When the (100) surface of orthorhombic CaVO3 (space group Pnma) (5.3 Å film) is calculated with r2SCAN+D3(BJ) (remark: doubtful: it includes the strain energy of another functional's geometry), the surface energy is 1.39 J/m2.